Simulation summary

formula  space group  method  remark  energy of mixing from CdIn2SnAs4 and CdIn2SnP4 in the I-42m structure [meV/atom]
CdIn2SnAsP3  Cm  r2SCAN+D3(BJ)  doubtful: it includes the strain energy of another functional's geometry  2.446